Simulation summary

TiNbCu₂Si₄ in P4mm, no. 99 / optPBE-vdW / density of states within about 0.2 eV of the Fermi level 0.231 states/eV per atom